At the rev-vdW-DF2 level, CH3NCCH adsorbed on Al/Cu-terminated θ-CuAl2(101) shows a shortest bond from adsorbate C to surface Al of 2.10 Å, a shortest bond from adsorbate C to surface Cu of 2.17 Å, a shortest bond from adsorbate N to surface Al of 1.97 Å, a shortest bond from adsorbate N to surface Cu of 2.17 Å, a C-H bond length within the adsorbate of 1.10 Å and a C-C bond length within the adsorbate of 1.43 Å.
According to r2SCAN+rVV10, CF₂ on hydroxylated α-Al₂O₃(0001) (5.1 terminal OH, 5.1 bridging OH per nm²) (coverage 0.73 per nm², intact) (remark: at best metastable, as a reacted form is lower in r2SCAN+rVV10; a bond of the surface opens) has a shortest bond from adsorbate C to surface Al of 2.01 Å, a shortest bond from adsorbate C to surface O of 1.38 Å, a shortest hydrogen bond (O-H···F, from the surface's H to the acceptor) of 1.53 Å and a largest change in C-F bond length on adsorption of 0.150 Å.
At the rev-vdW-DF2 level, Si(CH₃)₂(CHCH₂) on Al/Cu-terminated η2-CuAl(001) (axis setting b < c < a) shows a shortest bond from adsorbate C to surface Al of 2.03 Å, a shortest bond from adsorbate Si to surface Al of 2.49 Å, a C-C bond length within the adsorbate of 1.54 Å and a longest C-Si bond length within the adsorbate of 1.90 Å.
According to rev-vdW-DF2, CH₂CHC on Al-terminated Ni₂Al₃(101̄1) has a shortest bond from adsorbate C to surface Al of 1.95 Å, a longest C-C bond length within the adsorbate of 1.46 Å and a C-H bond length within the adsorbate of 1.10 Å.